DFT results

S diffusion along the Σ5 (001) twist grain boundary in fcc Rh by r2SCAN (remark: this method missed its lab check) → solute segregation energy from the preferred site in bulk rhodium (negative for binding) -1.36 eV
yttrium diffusion along the coincidence-site-lattice interface between rhodium (111) and titanium-terminated TiN(111), 16:13 coincidence cell, rotation angle 13.9°, TiN strained by -0.4% and -0.4% by r2SCAN (remark: this method missed its lab check; an idealized interface) → solute segregation energy from the preferred site in bulk rhodium (negative for binding) -0.25 eV
Co diffusion along the coincidence interface between Rh (111) and the (0001) face of β-Si<sub>3</sub>N<sub>4</sub>, 25:3 coincidence cell, rotation angle 30°, Si<sub>3</sub>N<sub>4</sub> strained by 2% and 2% by PBEsol (remark: the same calculation in r2SCAN missed its lab check; an idealized interface) → solute segregation energy from the preferred site in bulk rhodium (negative for binding) -0.27 eV
Pd interface diffusion at the Rh(111) ∥ α-Al<sub>2</sub>O<sub>3</sub>(0001) CSL interface (Al-terminated), 3:1 coincidence cell, rotation angle 30°, Al<sub>2</sub>O<sub>3</sub> strained by -2.2% and -2.2% by RPBE (remark: the same calculation in r2SCAN missed its lab check; an idealized interface; the cell's two interfaces act on each other across the thin layer) → solute segregation energy from the preferred site in bulk rhodium (negative for binding) -0.21 eV
ruthenium diffusion along the CSL heterointerface of Rh(111) and Ta-terminated TaN(0001) in the WC structure, 16:13 coincidence cell, rotation angle 13.9°, TaN strained by 1.5% and 1.5% by r2SCAN (remark: this method missed its lab check; an idealized interface; not relaxed in its magnetic state) → solute segregation energy from the preferred site in bulk rhodium (negative for binding) 0.08 eV
F diffusion along the coincidence interface of Rh(111) with two sheets of graphene, 13:16 interface supercell, layers twisted by 13.9°, graphene lattice strained -1.6% and -1.6% by RPBE+D4 (remark: the same calculation in r2SCAN missed its lab check; an idealized interface; its electronic state is unsure; its dispersion energy is unsure) → solute segregation energy from the preferred site in bulk rhodium (negative for binding) -3.43 eV